Computed values

PET-OMat-S (machine-learned potential) predicts that NaLaSi4 (space group Pmmm) has an E_form of -0.2 eV per atom.
DFT (LDA) predicts that CuSe (space group P4/nmm) (uniaxial strain ∥ [110]: +1.6%) has an average DOS within approximately ±0.2 eV of the Fermi level of 0.679 states/eV per atom and a ⟨v_F⟩ of 4.683 10⁵ m/s.